crystal & space group & case & functional & remark & result \\
\hline
Cs4HClBr2 & No. 10 & point defect I_Cl, 1/4 substitution & r2SCAN & - & lattice parameter a 8.716 Å; unit-cell edge length b 5.027 Å; c 8.737 Å; average bond length at the dopant site (6 nearest neighbors) 3.703 Å; ΔV_atom/V_atom 2.962 % \\
MnFe4 & No. 69 & (001) surface, film 9.9 angstroms in thickness & LDA & - & vacuum work function 5.0 eV \\
CaPb2SnTeS3 & Pm & - & PBEsol & - & bulk modulus B0 47 GPa \\
Hf3TaNb3C7 & No. 8 & neutral point defect V_Hf (site 3 of 3), 42-atom supercell, referenced to the pure elements & r2SCAN & - & formation energy 6.5 eV \\
Ti3Sn5O16 & No. 5 & - & SevenNet-0 (machine-learned potential) & - & vt (polycrystal) 3.464 km s⁻¹; θD from elastic constants 508.4 K \\
Cu3Au-type PdCu3 & - & point defect Au_Cu, 8.33% Au substitution & HSEsol & - & density of states within about 0.4 eV of the Fermi energy 0.235 states/eV per atom \\
Li2NiO2 & - & thin (0001)-oriented layer, ca. 10 Å thick & HSE06 & - & calculated VBM–CBM gap 3.2 eV \\
HfZr2TiS8 & - & neutral S vacancy (site 8 of 8) in a sheet, 36-atom cell, from the pure elements & HSE06 & doubtful: it includes the strain energy of another functional's geometry & formation energy 2.6 eV \\
TaNb4Cu4Si4 & No. 87 & - & r2SCAN-L & - & density of states within about 0.4 eV of the Fermi energy 0.326 states/eV per atom \\
Cd5ZnS4Te2 & No. 156 & point defect Se_Te (site 2 of 2), 1/8 substitution & r2SCAN+rVV10 & - & ΔE_sub -0.7 eV \\
Sc2SiGeO7 & No. 4 & - & SevenNet-0 (machine-learned potential) & - & enthalpy of formation -2.9 eV atom⁻¹ \\
HfTa2TiO8 & Cm & N substituting for O (site 4 of 8), 1 in 24 & r2SCAN & - & density of states within about 0.4 eV of the Fermi energy 0.195 states/eV per atom \\
Rb2MgZnF6 & No. 123 & neutral point defect Mg_i, 30-atom supercell, referenced to the pure elements & PET-OMat-S (machine-learned potential) & - & formation energy 0.9 eV \\
AgInSe2O8 & No. 12 & point defect S_O (site 2 of 3), 1/32 substitution & HSE06 & - & lattice parameter a 8.661 Å; unit-cell edge length b 5.601 Å; c 8.022 Å; mean nearest-neighbor distance dNN of the dopant site 2.106 Å; ΔV_atom/V_atom 3.621 % \\
Na2InRhO4 & No. 10 & point defect Tl_In, 1/4 substitution & DD-r2SCANH & - & calculated maximum bandgap in the neighbourhood of the Fermi energy 3.732 eV; calculated energy separation between the highest filled and lowest empty states 3.732 eV \\
PdAu2Zn6 & No. 12 & (100) surface, film 8.3 angstroms in thickness & mBEEF & - & vacuum work function 4.3 eV \\
AgZnAsO4 & I-4 & (100) surface, 7.5 Å film & PBEsol & - & VBM depth below vacuum 6.6 eV \\
Hf2Sb & No. 139 & (001) surface, film 4.7 angstroms in thickness & HSE06 & - & calculated VBM–CBM gap 0.0 eV \\
Hf6NiSi2 & No. 189 & point defect Al_Si, 1/6 substitution & PET-MAD-S 1.6 (machine-learned potential) & - & ΔE_sub 1.1 eV \\
ScZrIrAg & No. 216 & (110) surface, film 9.3 angstroms in thickness & optB88-vdW & - & vacuum work function 4.1 eV \\
BaCuBi & No. 187 & point defect Cd_Cu, 1/8 substitution & r2SCAN+SOC & - & ΔE_sub 0.1 eV \\
YHOS & P21/m & (010) surface, 3.9 Å film & MACE-MPA-0 (machine-learned potential) & - & specific surface energy 0.6 J m-2 \\
La4PdPSe2 & No. 10 & - & HISS & - & θD from elastic constants 251.3 K \\
Sr2ZnWO6 & I4/m & (100) surface, 5.5 Å film & r2SCAN+D3(BJ)-ATM & - & calculated min. direct gap 3.438 eV \\